DFT results

(010) Ta$_{3}$CN$_{2}$ surface [Amm2, #38], slab thickness = 4.6 Å by DFT (PBEsol) → mean distance to the nearest neighbour 2.015 Å, distance between the film's outermost nuclei 3.500 Å, shortest distance between two atoms 1.990 Å
CoGe (cobalt monogermanide) [Pm-3m, #221], (110) surface, slab thickness = 10.2 Å by DFT (PBEsol) → mean distance to the nearest neighbour 2.424 Å, distance between the film's outermost nuclei 8.431 Å, shortest distance between two atoms 2.342 Å
(10-10) AlSc$_{5}$N$_{6}$ surface [P31m, #157], slab thickness = 5.4 Å by DFT (PBEsol) → mean distance to the nearest neighbour 2.014 Å, distance between the film's outermost nuclei 3.562 Å, shortest distance between two atoms 1.942 Å
(100) In$_{3}$NAs$_{2}$ surface [Imm2, #44], slab thickness = 8.1 Å by DFT (PBEsol) → mean distance to the nearest neighbour 2.289 Å, distance between the film's outermost nuclei 6.963 Å, shortest distance between two atoms 2.075 Å